compound  space group  case  functional  remark  result
adsorbed Rh monomer on Ge(100)-(2×1) with one H at each end of every surface dimer  -  surface reaction allowed  rev-vdW-DF2  the same calculation in r2SCAN+rVV10 missed its lab check; it reacts with the surface, and a lower structure may well be missing  −E_ads, relative to the free atom (positive for stable adsorption) 4.60 eV
CaPtAl  Pnma  r2SCAN-optimized geometry with lattice parameters b < a < c  r2SCAN + Boltzmann transport with a constant mean free path  this method missed its lab check; the mean Hall coefficient's sign depends on the scattering that is assumed; the bands' parts of the mean Hall coefficient nearly cancel, so unequal scattering could change even its sign; so anisotropic that a polycrystal's value can lie far from the mean  ordinary low-field Hall coefficient R_H for B ∥ a at 295 K (negative for electrons) 0.628 ×10⁻¹⁰ m³/C; ordinary R_H (B ∥ b, B → 0, 295 K) -4.12 ×10⁻¹⁰ m³/C; R_H (ordinary, B → 0, B ∥ c, T = 295 K, negative if electron-like) 1.95 ×10⁻¹⁰ m³/C; direction-averaged ordinary low-field Hall coefficient R_H at 295 K (negative for electrons) -0.513 ×10⁻¹⁰ m³/C
Mo(110), with half a layer of O in threefold hollows (2×1)  -  C atom (in C2F3O2; bonded to 3 F and C) of reacted CF3COOH (split into C2F3O2 (on Mo) and H (on Mo)), coverage 0.89 per nm²  PBEsol ΔSCF on r2SCAN+rVV10 geometries  not checked against measurements; other products may be lower  C 1s XPS chemical shift vs. C bonded to 3 F and C in CF3COOH vapor with the adsorbate-free substrate's work function added -2.07 eV
a-In–Ga–Zn–O with cation ratio In:Ga:Zn = 3:1:2  -  In atom (neighbours O at 2.08, 2.09, 2.09, 2.19 and 2.26 Å; nearest metal In at 3.14 Å; 4.9 Å from the defect) at an O vacancy (charge +1; the missing O was bonded to 2 In and 1 Ga; nearest metals Ga at 1.7 Å, In at 2.1 Å, In at 2.4 Å, Ga at 3.4 Å and Zn at 3.5 Å)  HSE06 on r2SCAN geometries  a learned potential made the glass; this form is never the stable one in HSE06  spin-up minus spin-down s-electron count in the atomic PAW sphere 0.005 electrons; atomic p spin population (PAW sphere) 0.004 electrons; d component of the site-projected spin magnetisation (PAW sphere) 0.001 electrons
aqueous half-reaction [Co(OH)4(H2O)2]⁻ + H⁺ + e⁻ ⇌ [Co(OH)3(H2O)]⁻ + 2 H2O  -  -  PBE0-D3(BJ)/SMD//B3LYP-D4 with no outer waters  the same calculation in ωB97M-V/SMD missed its lab check; the method's mean absolute error on like measurements is 0.38 V  standard redox potential (vs. SHE) 1.96 V
the aqueous cleavage of the Si-N bond of Si(NH2)2(OH)-NHSiH3 (a cluster model of silicon nitride) by HF with H3PO4  -  3 further explicit waters, etchant at 1 mol/L, its parts already together, associative path  PBE0-D3(BJ)/SMD//B3LYP-D4  this method missed its lab check; the vibrations don't confirm a saddle; probably overstates the barrier, as another protonated group would leave first; ωB97M-V's Si-N barriers are far below those from measured etch rates  Gibbs free energy barrier at 25 °C (largest rise from the reactants or any preceding minimum, including off-path minima) 67.2 kJ/mol; log10 of the pseudo-first-order Eyring rate constant per bond in s⁻¹ at 25 °C and 1 mol/L preassociated etchant 1.0
reaction SiBr2N(CH3)2* → SiBrN(CH3)2* + Br* on Si-terminated ZrSi2(021) (axes c < a < b)  -  -  r2SCAN+rVV10//rev-vdW-DF2  not checked against measurements  reaction energy E_rxn, non-interacting separate adsorbates -0.88 eV
HfO2 (amorphous, bare surface)  -  reaction Hf(NEtMe)4 → Hf(NEtMe)3* + NEtMe* (Hf(NEtMe)4 = tetrakis(ethylmethylamido)hafnium), 1.19 nm² surface unit cell  r2SCAN+rVV10  this method missed its lab check on barriers; crowded by its periodic images; one patch of a glass that a learned potential made  transition-state energy referenced to the reactants at infinite separation -3.34 eV
the aqueous cleavage of the Si-Si bond of Si(OH)3-SiH2OH (a cluster model of silicon) by HF  -  3 further explicit waters, etchant at 1 mol/L, associative path  DLPNO-CCSD(T)/CBS//B3LYP-D4 plus ωB97M-V/SMD solvation  this method missed its lab check; the change with temperature is unreliable  base-10 logarithm of the per-bond Eyring rate in s⁻¹ at 80 °C and an etchant concentration of 1 mol L⁻¹ -2.4
third intermediate in the aqueous cleavage of the Si-N bond of Si(NH2)2-NH in the ring Si(NH2)2NH(SiH2NH)2 (a cluster model of silicon nitride) by OH⁻  -  3 further explicit waters, etchant at 1 mol/L, associative path; at this point: adduct  ωB97M-V/SMD//B3LYP-D4  -  Si–N(leaving group) Wiberg bond index 0.48; intrinsic atomic orbital partial charge on the central silicon atom 1.72 e; IAO charge q(N) of the leaving atom -0.99 e; bond order (Wiberg) of the new Si–O linkage 0.75
B1 scandium arsenide  -  structure optimized with r2SCAN  HSE06  -  product of bulk resistivity and electron mean free path, ρ₀λ, for constant mean free path 62.0 ×10⁻¹⁶ Ω m²
Ni(CH3NC(CH3)NCH2) on the Al/Ni-terminated NiAl(110) surface  -  -  rev-vdW-DF2  -  Ni–N bond length in the adsorbate 1.87 Å
decomposition of adsorbed Ru(tmm)(CO)3 to adsorbed Ru(CO)3 and adsorbed trimethylenemethane on Ru(0001)  -  tmm: trimethylenemethane  harmonic transition-state theory on r2SCAN+rVV10//rev-vdW-DF2  the same calculation in rev-vdW-DF2 missed its lab check on barriers; DFT didn't follow the whole path  log10(k_f/s⁻¹) at 200 °C 8.6; log10(k_f/s⁻¹) at 300 °C 9.3; log10(k_f/s⁻¹) at 400 °C 9.7; common logarithm of the rate constant of the back reaction in s⁻¹ per site, at 300 °C and unit coverages -0.6; log10 γ at 300 °C, γ = reaction probability per gas-surface collision 0.0
gas-phase ion-pair formation e⁻ + Et2S → CH3CH2S⁻ + C2H5⁺ + e⁻  -  parent molecule: diethyl sulfide  CCSD(T)//ωB97X-D3(BJ)  not checked against measurements  thermochemical threshold at 0 K 9.23 eV
In-doped wurtzite AlN with In on 8.33% of cation sites, filling adjacent (0001) planes one after another  -  no external stress, supercell composition Al44In4N48, one polar domain  HSE06  not checked against measurements  stiffness matrix element C11 383 GPa; stiffness matrix element C12 136 GPa; stiffness matrix element C13 109 GPa; stiffness matrix element C33 372 GPa; stiffness matrix element C44 112 GPa
Hf0.5Zr0.5O2/SiO2 (IL)/Si(001)  -  Hf atom (bonded to 7 O at 2.00 to 2.56 Å; 2.0 Å into the amorphous Hf0.5Zr0.5O2 from the SiO2/Hf0.5Zr0.5O2 interface nearest the channel's lower face) in a stack  HSE06 ΔSCF  atoms' shifts narrowly missed their lab check; one small model of the interface; a final state kept from drawing electrons into an empty level; the frozen core made Hf's shifts 21% too large in test molecules  Hf 4f core-electron binding energy shift (ΔCEBE), with the a-Hf0.5Zr0.5O2 interior average set to zero -0.09 eV
otherwise H-passivated C(111) diamond surface  -  reaction C2H2(g) → C2H2* (addition to dangling bonds; one C atom bonds to the bare site) at a bare C atom, H on an adjacent C, 0.88 nm² surface cell  ωB97M-V//r2SCAN+rVV10  r2SCAN+rVV10 missed its lab check on barriers  energy barrier measured from the adsorbed state 0.40 eV; apparent barrier referenced to separated reactants 0.16 eV; E_a,rev 1.17 eV; overall barrier height, largest energy difference between any state and a later, higher one 0.40 eV
amorphous Al2O3 film with TaN(001) top and bottom electrodes and 4.8 × 10¹⁴ cm⁻² of extra oxygen  -  model's 8 Al atoms bonded to six O in the amorphous Al2O3 in a stack  PBEsol on r2SCAN geometries  atoms' shifts narrowly missed their lab check; one small model of the interface; the stack has a lower, rebuilt form; the shift's zero is unsure by a few tenths of an eV; the frozen core made Al's shifts 12% off in test molecules  mean Al 2p initial-state CLS with respect to the average line position 3–5.5 Å from the metal in a-Al2O3 0.07 eV; minimum Al 2p initial-state CLS with respect to the average line position 3–5.5 Å from the metal in a-Al2O3 -0.57 eV; max. initial-state Al 2p BE shift vs. the mean BE in a-Al2O3, 3–5.5 Å from the metal 0.64 eV
Zr(NEtMe)4 adsorbed on bare α-quartz SiO2(0001), closed by siloxane bridges  -  0.70 intact molecules per nm²  r2SCAN+rVV10  not checked against measurements  E_ads (negative for stable adsorption) -0.76 eV
amorphous Si3N4 with 4.3 NH2 and 4.3 NH per 100 Å² of surface  -  reaction CHO2* + H* → HCOOH at a full inhibitor layer of HCOOH (bound by HCOOH + NH2* → CHO2* + NH3; 4.3 per nm²), 1.16 nm² surface unit cell  transition-state theory on optB88-vdW//r2SCAN+rVV10  r2SCAN+rVV10 missed its lab check on layers' densities and losses; its edge-sharing tetrahedra may be unusually reactive; no saddle was found; one patch of a glass that a learned potential made; the loss may only thin the layer; the slab has a lower form; with estimated vibrations  log10(net TOF / s⁻¹) at 150 °C, without competing reactions -37.4; log10(net TOF / s⁻¹) at 250 °C, without competing reactions -27.0; log10(net TOF / s⁻¹) at 350 °C, without competing reactions -20.1; log10(net TOF / s⁻¹) at 450 °C, without competing reactions -15.0
amorphous Al2O3 with 7.2 OH/nm²  -  inhibitor layer of (tert-butyl)(dimethylamino)dimethylsilane (bound by SiMe2(tBu)(NMe2) + H* → SiC6H15* + C2H7N), 1.11 nm² surface unit cell  rev-vdW-DF2//r2SCAN+rVV10  r2SCAN+rVV10 missed its lab check on layers' densities and losses; one patch of a glass that a learned potential made; the slab has a lower form; this layer may not form  ΔE per molecule added, θ = 0 → 0.9 nm⁻² -1.17 eV; ΔE per molecule added, θ = 0.9 → 1.8 nm⁻² -1.10 eV; ΔE per molecule added, θ = 1.8 → 2.7 nm⁻² 0.14 eV
gas-phase reaction WOF4(SMe2) → WOF4 + Me2S  -  -  a collision-limit estimate on ωB97M-V//PBE0-D3(BJ)  not checked against measurements  log10 of an upper bound on the high-pressure rate constant in s⁻¹ at 200 °C 9.4; log10 of an upper bound on the high-pressure rate constant in s⁻¹ at 300 °C 10.8; log10 of an upper bound on the high-pressure rate constant in s⁻¹ at 400 °C 11.8
interstitial H in amorphous In-Ga-Zn oxide (In:Ga:Zn = 10:1:1)  -  177-atom sample no. 4  HISS + transition-state theory with r2SCAN prefactors  a learned potential made the glass; the activation energy is too high, to judge by measurements  E_a of defect diffusion in charge state +1, 100–400 °C 1.54 eV; log10 of the pre-exponential factor of the diffusion coefficient in cm²/s, q = +1, from 100 to 400 °C -2.3
4L-WS2 in the AbA-BcB-AbA-BcB configuration  -  stacking listed bottom to top, anions in uppercase  rev-vdW-DF2 with spin-orbit coupling  not checked against measurements  layer 1 contribution to the CBM (layers counted from the bottom) 16 %; layer 2 contribution to the CBM (layers counted from the bottom) 28 %; layer 3 contribution to the CBM (layers counted from the bottom) 42 %; layer 4 contribution to the CBM (layers counted from the bottom) 14 %
ferroelectric LiTaO3  R3c  Hf on Ta's site  DD-RSH-CAM  a further charge may be stable; this method missed its lab check  highest stable charge state 3 e; lowest charge state that is stable -1 e
low-density a-InGaZnO4 (ρ = 4.75 g/cm³)  -  O atom (bonded to 2 In and 1 Zn at 1.92 to 2.18 Å), pristine, quenched model 6  LAK on r2SCAN geometries  such values missed their lab check; a learned potential made the glass  ¹⁷O quadrupole coupling constant (C_Q) 3.64 MHz
F + Mo system (two neutral atoms in free space)  -  zero of energy at infinitely separated atoms, lowest electronic state obtained  scalar-relativistic LDA  not checked against measurements  potential energy of interaction with the atoms 0.2 Å apart 7207.2 eV; potential energy of interaction with the atoms 0.25 Å apart 4502.0 eV; potential energy of interaction with the atoms 0.3 Å apart 2933.0 eV; potential energy of interaction with the atoms 0.35 Å apart 1991.4 eV; potential energy of interaction with the atoms 0.4 Å apart 1405.8 eV; potential energy of interaction with the atoms 0.45 Å apart 1024.6 eV
F_O defect in a-Ga-Zn-O (Ga/Zn = 2/1)  -  at an O site with original Ga–O bond lengths of 1.84, 1.86 and 1.89 Å  HISS  a learned potential made the glass; not checked against measurements; one site in one model; includes a lasting rearrangement of the glass  (−1/+1) thermodynamic transition level below the conduction band edge -0.26 eV
elementary step CCN* → CN* + C* on TaSi2(10-12) with Si termination  -  -  rev-vdW-DF2  the surface itself rearranges  d(C–C) at the saddle point for the bond being cleaved 1.96 Å; magnitude of the TS imaginary frequency with the slab atoms held fixed 334 cm⁻¹; net Bader charge of the adsorbate at the transition state -2.76 e; change in forward activation energy on including zero-point energy -0.07 eV
molybdenite (molybdenum disulfide)  P6_3/mmc  Ce at the Mo position (Ce_Mo)  HSE06  -  minimum Ce–S interatomic distance in charge state -2 2.59 Å; distance of the Ce atom from the lattice site, charge -2 0.01 Å
Ca + Cs system (two neutral atoms in free space)  -  most stable electronic state found  scalar-relativistic r2SCAN  -  relative energy E_rel of the second-lowest vs. the lowest electronic configuration found at 0.3 Å 0.97 eV; relative energy E_rel of the second-lowest vs. the lowest electronic configuration found at 0.6 Å 0.58 eV; relative energy E_rel of the second-lowest vs. the lowest electronic configuration found at 0.9 Å 0.54 eV; relative energy E_rel of the second-lowest vs. the lowest electronic configuration found at 1 Å 0.38 eV; relative energy E_rel of the second-lowest vs. the lowest electronic configuration found at 1.1 Å 0.86 eV; relative energy E_rel of the second-lowest vs. the lowest electronic configuration found at 1.2 Å 0.05 eV
Si(100)-(2×1) with one OH and one H on each dimer, all OH on the same side of the dimer row  -  etch step (*Si)2(*SiH)Si(OH) + H2O(g) → (*Si)(*SiH)Si(OH)2 + *SiH (H2O breaking the Si-Si back bond), surface unit cell of 1.18 nm²  RPBE//r2SCAN+rVV10  not checked against measurements  adsorption energy before reaction (negative if bound) -0.28 eV; reaction energy with the separated reactants as the zero of energy 0.08 eV